Computed values

formula	space group	system	method	result
Sc<sub>5</sub>GeTe<sub>4</sub>	No. 166	spin-orbit: if heavy	the Boltzmann equation for a metal (on r2SCAN's electron-phonon coupling, with PBEsol's spin-orbit correction)	phonon-limited resistivity at 300 K 41.81 μΩ cm; phonon-limited resistivity at 300 K along the best direction in r2SCAN, with any correction for spin-orbit coupling 37.09 μΩ cm; ratio of the highest to the lowest resistivity by direction in r2SCAN, with any correction for spin-orbit coupling 1.51; mean free path of electrons at 300 K in r2SCAN, with any correction for spin-orbit coupling 6.7 nm; Drude lifetime of the electrons at 300 K in r2SCAN, with any correction for spin-orbit coupling 16.0 fs; resistivity at 300 K of a square wire 8 nm wide in r2SCAN, with any correction for spin-orbit coupling 55.9 μΩ cm
ZrNb<sub>2</sub>C<sub>3</sub>	No. 164	spin-orbit: if heavy	phonons alone in r2SCAN, at 300 K	phonon-limited resistivity at 300 K 27.73 μΩ cm; mean free path of electrons at 300 K in r2SCAN, with any correction for spin-orbit coupling 4.4 nm
ScCoNiSi<sub>3</sub>	No. 139	spin-orbit: if heavy	phonons alone in r2SCAN, at 300 K	phonon-limited resistivity at 300 K 38.02 μΩ cm; mean free path of electrons at 300 K in r2SCAN, with any correction for spin-orbit coupling 4.6 nm
TaGe	No. 62	spin-orbit: if heavy	the Boltzmann equation for a metal (on r2SCAN's electron-phonon coupling, with PBEsol's spin-orbit correction)	phonon-limited resistivity at 300 K 139.98 μΩ cm; phonon-limited resistivity at 300 K along the best direction in r2SCAN, with any correction for spin-orbit coupling 128.22 μΩ cm; ratio of the highest to the lowest resistivity by direction in r2SCAN, with any correction for spin-orbit coupling 1.26; mean free path of electrons at 300 K in r2SCAN, with any correction for spin-orbit coupling 1.2 nm; Drude lifetime of the electrons at 300 K in r2SCAN, with any correction for spin-orbit coupling 2.7 fs; resistivity at 300 K of a square wire 8 nm wide in r2SCAN, with any correction for spin-orbit coupling 142.6 μΩ cm
TiMoAs<sub>2</sub>	No. 11	spin-orbit: if heavy	phonons alone in r2SCAN, at 300 K	phonon-limited resistivity at 300 K 86.11 μΩ cm; mean free path of electrons at 300 K in r2SCAN, with any correction for spin-orbit coupling 5.0 nm
Li<sub>5</sub>MgIn<sub>2</sub>	No. 166	spin-orbit: if heavy	phonons alone in r2SCAN, at 300 K	phonon-limited resistivity at 300 K 11.26 μΩ cm; mean free path of electrons at 300 K in r2SCAN, with any correction for spin-orbit coupling 10.6 nm
MnNi<sub>2</sub>	No. 71	-	phonons alone in PBEsol, with the spins held in order, at 300 K	phonon-limited resistivity at 300 K 18.52 μΩ cm; phonon-limited mean free path of electrons at 300 K 7.7 nm
ScTi2N3	P-3m1	spin-orbit: if heavy	phonons alone in r2SCAN, at 300 K	phonon-limited resistivity at 300 K 27.21 μΩ cm; mean free path of electrons at 300 K in r2SCAN, with any correction for spin-orbit coupling 4.8 nm
CaPdGa	No. 62	spin-orbit: if heavy	phonons alone in r2SCAN, at 300 K	phonon-limited resistivity at 300 K 30.28 μΩ cm; mean free path of electrons at 300 K in r2SCAN, with any correction for spin-orbit coupling 5.8 nm
WMo<sub>2</sub>MnB<sub>4</sub>	No. 44	-	phonons alone in PBEsol, with the spins held in order, at 300 K	phonon-limited resistivity at 300 K 22.45 μΩ cm; phonon-limited mean free path of electrons at 300 K 7.3 nm
TaNbC<sub>2</sub>	No. 166	spin-orbit: if heavy	the Boltzmann equation for a metal (on r2SCAN's electron-phonon coupling, with PBEsol's spin-orbit correction)	phonon-limited resistivity at 300 K 23.18 μΩ cm; phonon-limited resistivity at 300 K along the best direction in r2SCAN, with any correction for spin-orbit coupling 22.24 μΩ cm; ratio of the highest to the lowest resistivity by direction in r2SCAN, with any correction for spin-orbit coupling 1.14; mean free path of electrons at 300 K in r2SCAN, with any correction for spin-orbit coupling 3.6 nm; Drude lifetime of the electrons at 300 K in r2SCAN, with any correction for spin-orbit coupling 4.0 fs; resistivity at 300 K of a square wire 8 nm wide in r2SCAN, with any correction for spin-orbit coupling 31.6 μΩ cm
ScHfRuRh	No. 216	spin-orbit: if heavy	the Boltzmann equation for a metal (on r2SCAN's electron-phonon coupling, with PBEsol's spin-orbit correction)	phonon-limited resistivity at 300 K 8.42 μΩ cm; phonon-limited resistivity at 300 K along the best direction in r2SCAN, with any correction for spin-orbit coupling 8.42 μΩ cm; ratio of the highest to the lowest resistivity by direction in r2SCAN, with any correction for spin-orbit coupling 1.00; mean free path of electrons at 300 K in r2SCAN, with any correction for spin-orbit coupling 33.2 nm; Drude lifetime of the electrons at 300 K in r2SCAN, with any correction for spin-orbit coupling 44.6 fs; resistivity at 300 K of a square wire 8 nm wide in r2SCAN, with any correction for spin-orbit coupling 42.7 μΩ cm